Simulation summary

- amorphous In-Ga-Zn oxide (In:Ga:Zn = 2:1:3), O atom (bonded to 2 In and 2 Zn; 3.35 Å from the defect) at an O vacancy holding one H (charge +1; as H on metal; the missing O was bonded to 3 In; nearest metals In at 2.1 Å, In at 2.2 Å, In at 2.6 Å, Ga at 2.7 Å and Ga at 3.2 Å): r2SCAN (remark: not checked against measurements; a learned potential made the glass; without the cell's charged background, about 0.2 eV higher per unit of positive charge; with the core hole its sign may differ) ΔE<sub>B</sub>(O 1s, initial state) with respect to the pristine-film O average -0.12 eV, initial-state ΔBE(O 1s) vs. the same atom without the defect 0.10 eV
- amorphous oxide of In and Zn in the atomic ratio 2:1, O atom (bonded to 1 In and 3 Zn; 3.58 Å from the defect) at an O vacancy holding one H (charge +1; as H on metal; the missing O was bonded to 4 In and 1 Zn; nearest metals Zn at 2.1 Å, In at 2.3 Å, In at 2.3 Å, In at 2.5 Å and In at 2.7 Å): r2SCAN (remark: not checked against measurements; a learned potential made the glass; without the cell's charged background, about 0.2 eV higher per unit of positive charge; with the core hole its sign may differ) ΔE<sub>B</sub>(O 1s, initial state) with respect to the pristine-film O average -0.01 eV, initial-state ΔBE(O 1s) vs. the same atom without the defect 0.09 eV
- amorphous InGaZnO4 (cooled at 270 K/ps), O atom (bonded to 1 In, 2 Ga and 1 Zn; 2.62 Å from the defect) at an O vacancy holding one H (charge -1; as H on metal; the missing O was bonded to 1 In, 1 Ga and 2 Zn; nearest metals Ga at 1.7 Å, Zn at 1.9 Å, In at 2.1 Å, Zn at 2.2 Å and Zn at 3.4 Å): r2SCAN (remark: not checked against measurements; a learned potential made the glass; metals trap two of the electrons, and in HSE06 such forms are almost never as stable as charge +1; without the cell's charged background, about 0.2 eV higher per unit of positive charge; with the core hole its sign may differ) ΔE<sub>B</sub>(O 1s, initial state) with respect to the pristine-film O average 0.12 eV, initial-state ΔBE(O 1s) vs. the same atom without the defect -0.21 eV
- amorphous oxide of In and Ga in the atomic ratio 1:5, O atom (of a hydroxyl; neighbours Ga at 1.87 Å (which has 5 O), Ga at 2.14 Å (5 O); H at 0.971 Å; 0.97 Å from the defect) at interstitial H (charge -1; as a hydroxyl; nearest metals Ga at 2.3 Å, Ga at 2.8 Å, Ga at 2.8 Å, Ga at 2.8 Å and Ga at 3.2 Å): r2SCAN (remark: not checked against measurements; a learned potential made the glass; the structure isn't a minimum in HSE06; metals trap two of the electrons, and in HSE06 such forms are almost never as stable as charge +1; without the cell's charged background, about 0.2 eV higher per unit of positive charge; with the core hole its sign may differ) ΔE<sub>B</sub>(O 1s, initial state) with respect to the pristine-film O average 0.53 eV, initial-state ΔBE(O 1s) vs. the same atom without the defect 0.47 eV
- amorphous oxide of In and Ga in the atomic ratio 2:1, O atom (bonded to 2 In and 1 Ga; 3.82 Å from the defect) at interstitial H (charge -1; as a hydroxyl; nearest metals Ga at 2.5 Å, In at 2.5 Å, In at 2.9 Å, In at 2.9 Å and Ga at 2.9 Å): r2SCAN (remark: not checked against measurements; a learned potential made the glass; metals trap two of the electrons, and in HSE06 such forms are almost never as stable as charge +1; includes a lasting rearrangement of the glass; without the cell's charged background, about 0.2 eV higher per unit of positive charge; with the core hole its sign may differ) ΔE<sub>B</sub>(O 1s, initial state) with respect to the pristine-film O average 0.14 eV, initial-state ΔBE(O 1s) vs. the same atom without the defect 0.18 eV
- amorphous Ga<sub>2</sub>O<sub>3</sub>, O atom (bonded to 3 Ga; 3.19 Å from the defect) at an O vacancy (charge +2; the missing O was bonded to 3 Ga; nearest metals Ga at 1.7 Å, Ga at 2.1 Å, Ga at 2.8 Å, Ga at 3.1 Å and Ga at 3.6 Å): r2SCAN (remark: not checked against measurements; a learned potential made the glass; includes a lasting rearrangement of the glass; without the cell's charged background, about 0.2 eV higher per unit of positive charge; with the core hole its sign may differ) ΔE<sub>B</sub>(O 1s, initial state) with respect to the pristine-film O average 0.08 eV, initial-state ΔBE(O 1s) vs. the same atom without the defect 0.21 eV
- amorphous oxide of In and Zn in the atomic ratio 5:1, O atom (bonded to 4 In; 2.74 Å from the defect) at an O vacancy holding one H (charge +1; as H on metal; the missing O was bonded to 3 In and 1 Zn; nearest metals In at 2.1 Å, In at 2.2 Å, In at 2.6 Å, Zn at 3.3 Å and In at 3.4 Å): r2SCAN (remark: not checked against measurements; a learned potential made the glass; without the cell's charged background, about 0.2 eV higher per unit of positive charge; with the core hole its sign may differ) ΔE<sub>B</sub>(O 1s, initial state) with respect to the pristine-film O average 0.53 eV, initial-state ΔBE(O 1s) vs. the same atom without the defect 0.09 eV
- amorphous oxide of Ga and Zn in the atomic ratio 1:2, O atom (bonded to 1 Ga and 3 Zn; to 1 Ga and 2 Zn without the defect; 2.82 Å from the defect) at an O vacancy holding two H (charge 0; as two H on metals; the missing O was bonded to 1 Ga and 3 Zn; nearest metals Ga at 1.8 Å, Zn at 2.1 Å, Zn at 2.2 Å, Zn at 3.1 Å and Zn at 3.2 Å): r2SCAN (remark: not checked against measurements; a learned potential made the glass; includes a lasting rearrangement of the glass; with the core hole its sign may differ) ΔE<sub>B</sub>(O 1s, initial state) with respect to the pristine-film O average 0.35 eV, initial-state ΔBE(O 1s) vs. the same atom without the defect 0.09 eV